DFT results

| Formula | Case | Method | Remark | Average length of the stretching bonds [Å] |
|---|---|---|---|---|
| hydroxylated (101) face of α-cristobalite SiO2 with 4.9 OH nm⁻² present as single silanols | band of the Si-O stretch of OH bonded to Si (mixed with the motion of the slab's own bonds; bend of OH bonded to Si; the lower in wavenumber of 2 such; 2 modes per cell) at the reacting site after the step Mg-O-H* + HfCl4 → Mg-O-HfCl3* + HCl (earlier: MgCp2 binds at O-H and loses Cp as CpH, then H2O replaces the grafted group's Cp with OH, releasing CpH), 1.6 nm² cell | PBEsol | the product may have lower forms | 1.638 |